Computed values

Compound  Symmetry  System  Functional  Remark  Result
carbon  -  substitutional P (P_C) in a sheet, 5.56% P  PBE  -  calculated gap between the highest occupied and lowest unoccupied levels 0.136 eV
Mg₂CdSnZn₄O₈  P1, triclinic  -  PBE+D3  doubtful  effective mass of electrons 0.76 m₀